First-principles data

bare Pt(111) versus amorphous SiO2 with 4.1 OH per nm², initial uptake of HfCl4 after the inhibitor aniline (100 Pa; a full layer wherever it stays), precursor at 10 Pa by transition-state theory on optB88-vdW//r2SCAN+rVV10 (no better than guessing on published processes) (remark: r2SCAN+rVV10 missed its lab check on sticking probabilities; first steps on ideal surfaces, not a film's selectivity; one patch of a glass that a learned potential made; the limits are for a further step that takes 1 s or no time; the slab has a lower form; this approach missed its lab check on selectivity) → lower limit of log10 r_uptake(Pt(111)) − log10 r_uptake(SiO2) at 250 °C -3.1, lower limit of log10 r_uptake(Pt(111)) − log10 r_uptake(SiO2) at 350 °C -5.1, log10(uptake rate on Pt(111) / uptake rate on SiO2) at 250 °C, upper limit 0.0, log10(uptake rate on Pt(111) / uptake rate on SiO2) at 350 °C, upper limit 0.1